| compound | symmetry | case | theory | remark | result |
|---|---|---|---|---|---|
| Cr3GaC(110) | #221 | terminated by CrGaC over 2 Cr and, on the other side, terminated by 2 Cr over CrGaC | r2SCAN | - | γ_avg 2.22 J m⁻²; mean surface stress (fxx + fyy)/2 (tension positive) 0.1 N/m |
| BaPtCl6 | C2/c | interstitial H | HSE06 | - | (+/0) charge transition level above the VBM 2.16 eV; (+/0) charge transition level below the CBM 0.94 eV; (0/-) charge transition level above the VBM 2.59 eV; (0/-) charge transition level below the CBM 0.51 eV |
| ordered Hf0.5Zr0.5O2 | #7 | Si replacing Hf complexed with a Hf-site vacancy, ordered alloy phase | HSE06 | Si_Hf–v_Hf(+1) can rearrange into a lower defect; the host may rearrange around Si_Hf–v_Hf(+1); a lower state of Si_Hf–v_Hf(+1) may be missing | net spin moment at charge +1 1 μ_B |
| DyTiGe | #129 | isolated As solute atom | r2SCAN | it replaces Ge; with a chemical potential of -2.39 eV for the replaced atom | solution energy relative to the elemental solute -3.46 eV |
| PdSe2O5 | #15 | F replacing O, Wyck. 8f, x/a = 0.13, y/b = 0.23, z/c = 0.13 | HSE06 | - | (+/0) charge transition level above the VBM 1.75 eV; (+/0) charge transition level below the CBM 1.10 eV; (0/-) charge transition level above the VBM 2.24 eV; (0/-) charge transition level below the CBM 0.62 eV |
| Ba6In5N(10-14) | #167 | terminated by Ba over Ba and 2 In | r2SCAN | - | outward displacement of the outermost Ba atoms relative to the slab centre -0.11 Å |
| Tm2Mn3Si5 | P4/mnc | (100) surface, ending in Mn over Tm and, on the other side, ending in Mn over 3 Si | r2SCAN | - | γ_avg 1.74 J m⁻²; mean surface stress (fxx + fyy)/2 (tension positive) 0.4 N/m |
| Hf8C4N(0001) | #166 | terminated by half a plane of N over 4 Hf | r2SCAN | - | surface energy σ 2.20 J m⁻² |
| HfSiO4 | I41/amd | interstitial F, in the growth that favours it most | r²SCAN with HSE06 band edges | further charges may be stable | ΔHf (EF = E_VBM + Eg/2) 2.39 eV |
| KErW2O8 | C2/c | neutral K vacancy, K-rich | r2SCAN | - | formation energy 5.91 eV |
| Ca4MgSi2N6 | #70 | C replacing N, Wyck. 16f, x/a = 0.12, y/b = 0.49, z/c = 0.12 | HSE06 | - | (+/0) charge transition level above the VBM 0.02 eV; (+/0) charge transition level below the CBM 3.63 eV; (0/-) charge transition level above the VBM 1.19 eV; (0/-) charge transition level below the CBM 2.45 eV |
| Ca2Ge3O8 | #12 | Ge on the Ca site | r²SCAN with HSE06 band edges | further charges may be stable | (2+/+) charge transition level above the VBM 2.36 eV; (2+/+) charge transition level below the CBM 2.70 eV; (+/0) charge transition level above the VBM 2.54 eV; (+/0) charge transition level below the CBM 2.52 eV |
| Ba3NF3(001) | #11 | terminated by Ba over F, from the bulk band edges | HSE06 | - | electron affinity χ 0.74 eV |
| Sn0.119Ti0.881O2 | P42/mnm | random alloy | HSE06 | - | calculated band gap 3.54 eV |
| BaLa3Se4 | #194 | Ba diffusing interstitially, path: the easiest | r²SCAN+rVV10 on a learned potential's paths | - | barrier height for migration 0.64 eV |
| Hf2ON2 | #1 | O-site vacancy, 1a site (0.52, 0.99, 0.7), most favorable growth conditions for the defect | r²SCAN with HSE06 band edges | further charges may be stable | charge-state +2 formation energy (EF at the VB maximum) -1.74 eV; charge-state +1 formation energy (EF at the VB maximum) -0.01 eV; charge-state 0 formation energy (EF at the VB maximum) 2.17 eV |
| Cu2CdGeSe3S | #8 | Sb replacing Ge | r²SCAN with HSE06 band edges | - | zero-phonon energy for hole capture at a centre of charge 0 0.77 eV; reorganisation energy λ for hole capture by a centre of charge 0 0.17 eV; mean phonon energy ħω for hole capture at q = 0 22 meV; lower bound on the Huang–Rhys factor S for hole capture in charge state 0 7.5; classical barrier height Eb for nonradiative h⁺ capture at q = 0 0.54 eV; peak emission energy Eem for hole capture at charge 0 (if radiative) 0.60 eV |
| TiO2(B) | C2/m | interstitial O | r²SCAN with HSE06 band edges | - | (0/2-) charge transition level above the VBM 2.79 eV; (0/2-) charge transition level below the CBM 1.58 eV |
| ScSb3Te6 | #166 | Te on the Sb site | HSE06 | - | (+/-) charge transition level above the VBM 0.57 eV; (+/-) charge transition level below the CBM 0.45 eV |
| chalcopyrite CdSnP2 | - | P-site vacancy | r²SCAN+rVV10 with HSE06 band edges | - | (+/0) charge transition level above the VBM 0.52 eV; (+/0) charge transition level below the CBM 0.68 eV; (0/-) charge transition level above the VBM 0.82 eV; (0/-) charge transition level below the CBM 0.38 eV |
| C9H4FeN2O4 | P21/c | (10-3) surface, ending in O (out of ON) over H, C (out of FeC2ON), half a plane of C4O2H2, FeCON (out of FeC2ON), C2OH, ON, C6H2, N (out of ON) and C2OH, from the bulk band edges | HSE06 | - | electron affinity χ 3.10 eV |
| AlB2-type ScB2 | - | dilute O replacing B | r2SCAN | - | solution energy referenced to the solute chemical potential at saturation 4.24 eV; ΔV 2.0 Å³ per solute atom; E_bind of the solute with its most strongly bound neighboring vacancy 2.17 eV |
| LaNiBN | #129 | isolated Ti solute atom | r2SCAN | it replaces Ni | solution energy referenced to the solute chemical potential at saturation 2.40 eV; ΔV 10.7 Å³ per solute atom |
| CaAl2Si2-type BaMg2As2 | P-3m1 | O on As's site | r²SCAN+rVV10 with HSE06 band edges | - | (+/0) charge transition level above the VBM 1.44 eV; (+/0) charge transition level below the CBM 0.23 eV |